Simulation summary

Within a mean-field microkinetic model on r²SCAN+rVV10//rev-vdW-DF2 (worse than guessing on published processes), CoCl2 + 1,3-CHD thermal ALD of Co on an Co(0001) substrate (doses: 10 Pa for 2 s then 100 Pa for 10 s, with 5 s purges, chd: 1,3-cyclohexadiene) (remark: this model missed its lab check; growth may be false or begin too cold, as the functionals may put it too far downhill; saturation is unsure, as dense layers rebuild the surface; no growth of Co) is found to have a net Co growth per cycle (300 °C) of 0.00 atoms/nm² and a net Co growth per cycle (400 °C) of 0.080 atoms/nm². thermal ALD of CoSi2 on Co/Si-terminated CoSi2(110) from Co(tmeda)Cl2, then Si3H8 (doses: 10 Pa for 2 s then 100 Pa for 10 s, with 5 s purges, tmeda: tetramethylethylenediamine) was studied in a mean-field microkinetic model on optB88-vdW//rev-vdW-DF2 (worse than guessing on published processes) (remark: this model missed its lab check; growth from the precursor alone may be false; the model has no sink for the precursor's carbon, so any that stays limits growth; some by-products' volatility is assumed; saturation is unsure, as dense layers rebuild the surface; self-limited growth, with solid C favoured; the amount may depend on the film's assumed reach), where its net Co growth per cycle (200 °C) equals 14 atoms/nm², its net Si growth per cycle (200 °C) equals 29 atoms/nm², its net Co growth per cycle (300 °C) equals 24 atoms/nm², its net Si growth per cycle (300 °C) equals 47 atoms/nm², its net Co growth per cycle (400 °C) equals 24 atoms/nm² and its net Si growth per cycle (400 °C) equals 47 atoms/nm².